Simulation summary

r²SCAN run on InZn₃Hf₂ (space group Fmmm), neutral indium on the hafnium site (next to 2 Hf, 2 In and 10 Zn), calculated in a cell of 36 atoms finished: density of states N(E) averaged over approximately EF ± 0.4 eV = 0.412 states/eV per atom
PET-OMat-S (machine-learned potential) run on NiAuSn6 (space group R-3) finished: C44 = 20.82 GPa, Voigt-Reuss-Hill Poisson ratio ν_VRH = 0.369, longitudinal sound speed in the polycrystalline material = 3.119 km s⁻¹, transverse sound velocity vt of the polycrystalline aggregate = 1.419 km s⁻¹, Debye temperature ΘD from the average sound velocity = 163.9 K
r²SCAN run on Nb5SiAs2 (space group C2/c), neutral Si vacancy, 32-atom cell, from the pure elements finished: ΔEf = 2.9 eV
SCAN0 run on AlFeLa₂O₆ (space group I4/m), iron-site cadmium, sublattice concentration 1/4 (remark: not the ground state; doubtful) finished: calculated largest energy gap near the Fermi level = 3.242 eV
HSE06 run on Zn₂CdMgTe₄ (space group P3m1), (11-20) surface plane, film thickness 11.0 Å finished: γ_surf = 0.2 J/m2
HSE06 run on SrPbBa₂O₄ (space group Cmmm) finished: calculated energy gap = 3.5 eV
r²SCAN run on BiNiLaBaO₆ (space group Cm), neutral oxygen monovacancy (site 3 of 4), 30-atom supercell, referenced to the pure elements finished: ΔEf = 0.8 eV
HSE06 run on Zr₂Ti₄C₅ (space group R-3m), neutral titanium monovacancy (site 1 of 2), 33-atom supercell, referenced to the pure elements (remark: doubtful: it includes the strain energy of another functional's geometry) finished: ΔEf = 4.2 eV
GGA-PBEsol run on Nb₄Ti₂CN₅ (space group P1), nitrogen-site oxygen (site 1 of 5), sublattice concentration 1/15 finished: density of states N(E) averaged over approximately EF ± 0.4 eV = 0.419 states/eV per atom
GGA-PBEsol run on K2AgAuZrS4 (space group C222) finished: conduction-band effective mass = 0.34 mₑ
HSE06 run on Rh₆LaSi₃Sb (space group P-6m2), silicon-site germanium, sublattice concentration 1/9 finished: density of states N(E) averaged over approximately EF ± 0.4 eV = 0.291 states/eV per atom
HISS run on CuPt₇ (space group Fm-3m), copper-site bismuth, sublattice concentration 1/4 finished: density of states N(E) averaged over approximately EF ± 0.4 eV = 0.764 states/eV per atom